formula & space group & method & result \\
\hline
monoclinic C$_4$H$_6$N$_4$O & #14 & r2SCAN+rVV10 shifted to the HSE06 gap & n$_∞$ 1.83; high-frequency dielectric constant ε$_∞$ 3.36; n at 589 nm 1.88; birefringence in the long-wavelength limit 0.520; Δn(589 nm) 0.586; constringence 23 \\
grattarolaite (Fe$_3$O$_3$(PO$_4$)) & - & r2SCAN+U & electron DOS effective mass 21 m_0; effective density of states at the conduction band edge at room temperature 2.5e+21 cm⁻³; energy difference from the first conduction band to the next with the same spin 0.00 eV; hole effective mass 2.6 m_0; m$_{dh}$* 5.2 m_0; VB effective density of states at room temperature 2.9e+20 cm⁻³ \\